Simulation summary

At the hybrid DFT (HSE06) level, a Mo substitutional on Ta (MoTa) (site 2 of 2) in Nb1 Ru6 Ta2 Ti3 (P4mm) (1 in every 4 substituted) shows an electronic density of states near the Fermi level (within about 0.4 eV) of 0.550 states/eV per atom.
At the MVS level, a La substitutional on Ba (LaBa) in Ba2 Cu1 O3 (Immm) (1 in every 10 substituted) (remark: doubtful: the average over energy may be far from the value at the Fermi level itself, and can even change the other way) shows an electronic density of states near the Fermi level (within about 0.4 eV) of 0.157 states/eV per atom.
According to DFT (r2SCAN), a Mo substitutional on Sn (MoSn) in orthorhombic Pd2Sn (1 in every 8 substituted) has an electronic density of states near the Fermi level (within about 0.4 eV) of 0.505 states/eV per atom.
At the hybrid DFT (HSE06) level, a neutral O interstitial in InGaNAs (Cm) (32-atom cell) shows an electronic density of states near the Fermi level (within about 0.4 eV) of 0.066 states/eV per atom.
At the hybrid DFT (HSE06) level, Sb substituting for Pt in PtAg3 (Pm-3m) (1 in 8) shows an electronic density of states near the Fermi level (within about 0.4 eV) of 0.213 states/eV per atom.
At the optB88-vdW level, CaY2AlO (P4/mmm) shows an electronic density of states near the Fermi level (within about 0.4 eV) of 0.449 states/eV per atom.
According to hybrid DFT (HSE06), Ag3 Al1 Sn4 Sr2 (P-4m2) has an electronic density of states near the Fermi level (within about 0.4 eV) of 0.224 states/eV per atom.
According to DFT (r2SCAN), the neutral Al vacancy (VAl) in Al1 Ga2 Hf2 (P4/mbm) (40-atom simulation cell) has an electronic density of states near the Fermi level (within about 0.4 eV) of 0.390 states/eV per atom.
At the DFT (PBEsol) level, a Co substitutional on Au (CoAu) in Au1 Cr4 Ga1 S8 (F-43m) (1 in every 4 substituted) (remark: not the ground state) shows an electronic density of states near the Fermi level (within about 0.4 eV) of 0.253 states/eV per atom, a net spin magnetization integrated over the cell of 49.94 Bohr magnetons and a maximum spin magnetic moment on a single atom of 2.733 Bohr magnetons.
At the HISS level, a neutral Pd vacancy in ZrPdSb (Pnma) (24-atom cell) shows an electronic density of states near the Fermi level (within about 0.4 eV) of 0.358 states/eV per atom.
At the hybrid DFT (HSE06) level, Ta2Ru3IrAl2 (P4mm) shows an electronic density of states near the Fermi level (within about 0.4 eV) of 0.399 states/eV per atom.
According to DFT-LDA, an In substitutional on Zn (InZn) in Se1 Zn4 Zr3 (I4/mcm) (1 in every 16 substituted) has an electronic density of states near the Fermi level (within about 0.4 eV) of 0.498 states/eV per atom.
According to rev-vdW-DF2, the neutral Pd vacancy (VPd) in Cu1 Pd1 Sc2 (Fm-3m) (32-atom simulation cell) has an electronic density of states near the Fermi level (within about 0.4 eV) of 0.819 states/eV per atom.
According to r2SCAN+SOC, Sc2CuSe (P21/m) has an electronic density of states near the Fermi level (within about 0.4 eV) of 0.647 states/eV per atom.
According to mBEEF, the neutral W vacancy (Vac_W) (site 1 of 3) in N2 V1 W1 (P3m1) (48-atom simulation cell) has an electronic density of states near the Fermi level (within about 0.4 eV) of 0.381 states/eV per atom.
At the r2SCAN+rVV10 level, Pt2 Sn3 (P6_3/mmc) shows an electronic density of states near the Fermi level (within about 0.4 eV) of 0.299 states/eV per atom.
According to DFT (r2SCAN), Ir1 Nb1 Ni1 Zn1 (I-4m2) (remark: doubtful: the average over energy may be far from the value at the Fermi level itself, and can even change the other way) has an electronic density of states near the Fermi level (within about 0.4 eV) of 0.547 states/eV per atom.
According to hybrid DFT (HSE06), the neutral Cu vacancy (VCu) in Ca4 Cu1 Ir1 (C2/c) (24-atom simulation cell) has an electronic density of states near the Fermi level (within about 0.4 eV) of 0.473 states/eV per atom.
According to HISS, a neutral O interstitial (O_i) in Pd5 Te1 (Cmmm) (36-atom simulation cell) has an electronic density of states near the Fermi level (within about 0.4 eV) of 0.401 states/eV per atom.
According to hybrid DFT (HSE06), Au1 Cu2 Ti1 (Fm-3m) has an electronic density of states near the Fermi level (within about 0.4 eV) of 0.478 states/eV per atom.
At the DFT-LDA level, Ge1 Mg3 Si1 (Pmc2_1) shows an electronic density of states near the Fermi level (within about 0.4 eV) of 0.287 states/eV per atom.
According to DFT (r2SCAN), a Sn substitutional on Bi (SnBi) in Bi1 Y1 Zr1 (I4/mmm) (1 in every 10 substituted) has an electronic density of states near the Fermi level (within about 0.4 eV) of 0.944 states/eV per atom.
According to DFT (r2SCAN), a neutral Ge self-interstitial (Ge_i) in ordered BaPt3Sn0.5Ge0.5 (C2/m) (30-atom simulation cell) has an electronic density of states near the Fermi level (within about 0.4 eV) of 0.379 states/eV per atom.
At the r2SCAN+rVV10 level, Mo1 S8 Ta2 Zr1 (Pmm2) (remark: doubtful) shows an electronic density of states near the Fermi level (within about 0.4 eV) of 0.355 states/eV per atom.